Q: What does DFT-r2SCAN give for Ba5CaMg3 [P63/mcm]?
A: The Ba–Mg nearest-neighbor distance is 3.62 angstrom, the first-neighbor distance r(Ba–Ba) is 4.01 angstrom and the first-neighbor distance r(Ca–Ca) is 4.01 angstrom.

Q: What does r²SCAN+rVV10 give for C9H12N2O4 [#9]?
A: The H–N nearest-neighbor distance is 1.03 angstrom, the H–O nearest-neighbor distance is 1.04 angstrom, the C–H nearest-neighbor distance is 1.07 angstrom, the C–O nearest-neighbor distance is 1.22 angstrom and the first-neighbor distance r(C–C) is 1.36 angstrom.

Q: What does DFT-r2SCAN give for Ge3 Rh4 Y2 Zn1 [#115]?
A: The Rh–Ge nearest-neighbor distance is 2.40 angstrom, the Rh–Zn nearest-neighbor distance is 2.48 angstrom and the Y–Rh nearest-neighbor distance is 3.15 angstrom.

Q: What does DFT-r2SCAN give for Ag2 Ge3 Y2 [#63]?
A: The first-neighbor distance r(Ge–Ge) is 2.44 angstrom, the Ag–Ge nearest-neighbor distance is 2.57 angstrom and the Y–Ge nearest-neighbor distance is 3.04 angstrom.

Task: estimate the DFT-r2SCAN result for Ba2Pt3Ge5 [Ibam].
Answer: Pt–Ge nearest-neighbor distance 2.54 angstrom and Ba–Ge nearest-neighbor distance 3.32 angstrom

Q: What does r²SCAN+U give for Ba1 Cl6 Pu1 [#148]?
A: The Pu–Cl nearest-neighbor distance is 2.61 angstrom and the Ba–Cl nearest-neighbor distance is 3.10 angstrom.

Task: estimate the DFT-r2SCAN result for Mg1 Pt1 Si2 [#11].
Answer: first-neighbor distance r(Si–Si) 2.33 angstrom, Pt–Si nearest-neighbor distance 2.37 angstrom and Mg–Si nearest-neighbor distance 2.86 angstrom

Task: estimate the DFT-r2SCAN result for HfRhSi2 [Cmcm].
Answer: Rh–Si nearest-neighbor distance 2.32 angstrom and Hf–Si nearest-neighbor distance 2.77 angstrom

Task: estimate the r²SCAN+U result for Al1 F6 Rb1 V1 [#74].
Answer: Al–F nearest-neighbor distance 1.79 angstrom, V–F nearest-neighbor distance 2.06 angstrom and Rb–F nearest-neighbor distance 2.88 angstrom

Q: What does DFT-r2SCAN give for Sc3Ru2Pt [P-3m1]?
A: The Sc–Ru nearest-neighbor distance is 2.71 angstrom and the Sc–Pt nearest-neighbor distance is 2.78 angstrom.

Q: What does DFT-r2SCAN give for Li2AgHgF6 [P1]?
A: The Li–F nearest-neighbor distance is 1.87 angstrom, the Ag–F nearest-neighbor distance is 2.09 angstrom and the Hg–F nearest-neighbor distance is 2.28 angstrom.

Task: estimate the DFT-r2SCAN result for Ba14 Ca1 N6 Na21 [#12].
Answer: Ba–N nearest-neighbor distance 2.48 angstrom, Ca–N nearest-neighbor distance 2.56 angstrom and first-neighbor distance r(Na–Na) 3.52 angstrom